DFT results

We ran r2SCAN meta-GGA on Pt6Zn5Al (Immm) and found that its interband ε2 (3 eV) is 10 and its interband ε2 (5 eV) is 6.1.
When Cs2SnBr5Cl (I4mm, #107) is calculated with r2SCAN+rVV10, the mean Bader charge (Cs) is 0.86 e, the mean Bader charge (Sn) is 1.85 e, the mean Bader charge (Br) is -0.58 e and the mean Bader charge (Cl) is -0.65 e.
When Cr2Mn2Fe2GeSi (P-4m2, #115) is calculated with r2SCAN meta-GGA, the site moments (Mn) is 3.32 μB and the site moments (Fe) is 2.61 μB.
We ran r2SCAN meta-GGA on FePt5 (P4/mmm) and found that its bulk modulus is 247 GPa.
When Cu5Au2Zn2 (C2) is calculated with r2SCAN meta-GGA, the states at Fermi level with spin-orbit coupling is 0.26 per eV per atom.
When La5Sb3 (P63/mcm) is calculated with r2SCAN+rVV10, the states at Fermi level with spin-orbit coupling is 0.82 per eV per atom.
When YAlCO (P6_3mc, #186) is calculated with r2SCAN + SOC, the valence spin splitting is 0.00 meV and the conduction spin splitting is 0.00 meV.
We ran r2SCAN meta-GGA on La6Co2Al (Immm) and found that its interband ε2 (3 eV) is 14 and its interband ε2 (5 eV) is 5.3.